First-principles data

Task: estimate the r2SCAN+D3(BJ) result for C₂I₄O₂Pt₂ (C2/c, no. 15) (-1.5% biaxial strain in the (001) plane).
Answer: longest Pt bond length in the first coordination shell 1.845 angstrom

Task: estimate the r2SCAN+rVV10 result for ZrPtSe₃Te (Pm, no. 6) (-0.75% uniaxial strain along [001]).
Answer: longest Pt bond length in the first coordination shell 2.695 angstrom and mean lateral strain ε_lat 0.216 %

Q: What does DFT (r2SCAN) give for titanium tin platinum sulfide (TiSnPt₂S₈) (C2/m, no. 12) (+1.6% uniaxial strain along [001])?
A: The longest Pt bond length in the first coordination shell is 2.410 angstrom and the mean lateral strain ε_lat is -0.354 %.

Q: What does DFT (PBEsol) give for PtNi intermetallic (Pmmn, no. 59) (-1% uniaxial strain along [001])?
A: The longest Pt bond length in the first coordination shell is 2.726 angstrom and the mean lateral strain ε_lat is 0.368 %.

Q: What does DFT (r2SCAN) give for platinum nickel silicide (PtNi₃Si₄) (Cmc2₁, no. 36)?
A: The longest Pt bond length in the first coordination shell is 2.784 angstrom.

Q: What does DFT (r2SCAN) give for SnPtO4 (Cmmm)?
A: The longest Pt bond length in the first coordination shell is 2.017 angstrom.

Q: What does r2SCAN+D3(BJ) give for PtS2Cl6 (P-1) (at 2 GPa)?
A: The longest Pt bond length in the first coordination shell is 2.303 angstrom and the relative volume change is -9.072 %.

Q: What does DFT (PBEsol) give for Fe2PtNi9 (Cmmm)?
A: The longest Pt bond length in the first coordination shell is 2.556 angstrom.

Task: estimate the DFT (PBEsol) result for MnPt2Al (Cmmm) (+1% biaxial strain in the (010) plane) (remark: not the ground state).
Answer: longest Pt bond length in the first coordination shell 2.871 angstrom and out-of-plane strain normal to (010) -1.140 %

Q: What does DFT (r2SCAN) give for PtAg₃Cu₄ intermetallic (Pmm2, no. 25) (+1% biaxial strain in the (100) plane)?
A: The longest Pt bond length in the first coordination shell is 2.868 angstrom and the out-of-plane strain normal to (100) is -1.404 %.

Q: What does DFT (r2SCAN) give for D0a Pt₃Nb (+0.5% biaxial strain in the (001) plane)?
A: The longest Pt bond length in the first coordination shell is 2.842 angstrom and the out-of-plane strain normal to (001) is -0.429 %.

Q: What does r2SCAN+D3(BJ) give for NbPtS2Se2 (Pm) (at 2 GPa)?
A: The longest Pt bond length in the first coordination shell is 2.577 angstrom and the relative volume change is -4.822 %.

Task: estimate the DFT (r2SCAN) result for MoPt (Pmma) (-0.5% uniaxial strain along [100]).
Answer: longest Pt bond length in the first coordination shell 2.838 angstrom and mean lateral strain ε_lat 0.123 %